YAG (YAG), Zr-on-Al substitution, at (0, 0, 0), Wyckoff 16a
functional: r2SCAN with HSE06 band edges
remark: further charges may be stable
full width at half maximum of the emission band at 300 K for hole capture at charge 0: 0.72 eV

CaMg3SiN4 (I41/a, No. 88), Si antisite on the Mg site, site (0.03, 0.09, 0.56), multiplicity 16, Wyckoff letter f
functional: r2SCAN with HSE06 band edges
remark: further charges may be stable
full width at half maximum of the emission band at 300 K for hole capture at charge +1: 0.62 eV